Within PET-OMat-S+D3(BJ) (machine-learned potential), SnPtS₄ [#10] is found to have a lowest zone-centre optic mode frequency (negative when imaginary) of 102.0 cm^-1. BaAl₄ [#139] was studied in PBEsol, where its density of states within about 0.2 eV of the Fermi energy equals 0.276 states/eV per atom. The (101) surface of Hf2Si [I4/mcm] (6.0 Å film) was studied in LDA, where its ⟨d_NN⟩ equals 2.658 Å, its slab thickness d between the centres of the outermost atoms equals 4.441 Å and its separation of the closest pair of atoms equals 2.597 Å. Within LDA, the (112̄0) facet of Ga₃Al₂P₃As₂ [#160] (7.8 Å film) is found to have a surface energy σ of 0.92 J m-2. SnPbGeSi [#25] was studied in LDA, where its density of states within about 0.4 eV of the Fermi energy equals 0.228 states/eV per atom and its mixing energy relative to Sn₂GeSi and Pb₂GeSi in the Pmm2 structure equals 21.11 meV/atom. Within r2SCAN, Zn₅S₄Se [#44] is found to have a formation energy from the elements of -0.95 eV/atom. Within PBE, the (101̄0) facet of 2H-silicon carbide [#186] (8.0 Å film, hydrogen-capped) is found to have an ionization potential (IP) of 4.98 eV. Hf₅ZrN₆ [#12] was studied in MACE-MPA-0 (machine-learned potential), where its formation energy from the elements equals -1.81 eV/atom. A sheet of 2H-WSSe [P63mc] (1 layer) was studied in HSE06@PBE (remark: doubtful), where its ionization potential (IP) equals 5.23 eV. Within r2SCAN, a neutral S vacancy (next to 4 Mg and 2 Zn) in Mg₃Zn₂S₅ [#139] (50-atom cell, from the pure elements) is found to have a formation energy of 3.61 eV. Si₁₂CN₁₅ [#174] was studied in B3LYP, where its theoretical largest E_g near the Fermi energy equals 2.669 eV, its theoretical E_gap (HOMO-LUMO) equals 2.164 eV and its highest spin moment of any atom equals 0.391 μ_B. Within PBEsol, the (1 0 0) facet of CsCNS [#62] (4.0 Å film) is found to have a surface energy σ of 0.10 J m-2. Within PBE, NbWSi₄ [#12] is found to have a separation of the closest pair of atoms of 2.645 Å. A sheet of MoSeTe [#164] (1 layer) was studied in LDA (remark: doubtful), where its m_e* equals 0.58 m₀. Within PBEsol, Si₃Ge₅ [#215] (remark: doubtful) is found to have an enthalpy of mixing ΔH_mix with respect to pure Fd3̄m silicon and Fd3̄m germanium of 14.02 meV/atom. Within r2SCAN, Se at the Sb position (next to 3 B and 1 Ga) in GaBSb₂ [#160] (1 in 14) (remark: doubtful: it includes the strain energy of another functional's geometry) is found to have a ΔE_sub of 0.92 eV. Within LDA+U, a neutral Na vacancy in NaCrSSe [#160] (28-atom cell) (remark: doubtful: the moment doesn't fit the electron count, so bands are partly filled on this k-mesh) is found to have a theoretical largest E_g near the Fermi energy of 0.879 eV and a theoretical E_gap (HOMO-LUMO) of 0.000 eV. The (0 1 0) facet of orthorhombic nickel germanide (3.5 Å film) was studied in r2SCAN, where its density of states within about 0.4 eV of the Fermi energy equals 0.633 states/eV per atom. Within r2SCAN, Sn substituting for Sc (site 3 of 4) in YSc4InN6 [Cm] (1 in 8) is found to have a ΔE_sub of 5.65 eV. The (1 0 0) facet of MnP-type iridium monosilicide (5.5 Å film) was studied in PBE (remark: doubtful: it includes the strain energy of another functional's geometry), where its surface energy σ equals 2.52 J m-2. Within LAK, a neutral K vacancy in elpasolite dipotassium sodium hexafluoroaluminate (40-atom cell) is found to have a total magnetization of the cell of 0.992 μ_B and a highest spin moment of any atom of 0.041 μ_B. Within r2SCAN, Ga at the Pb position in PbMgSeTe [#160] (1 in 7) is found to have a theoretical largest E_g near the Fermi energy of 0.616 eV and a theoretical E_gap (HOMO-LUMO) of 0.000 eV. The (1 1 1) facet of cubic rubidium hexaiodoplatinate (6.4 Å film) was studied in PBEsol, where its surface energy σ equals 0.07 J m-2. A (001) film of Fe3Ni2 (about 13 Å thick ({100} on the underlying tetragonal axes)) was studied in r²SCAN+rVV10, where its net magnetic moment μ equals 1.96 μB/atom.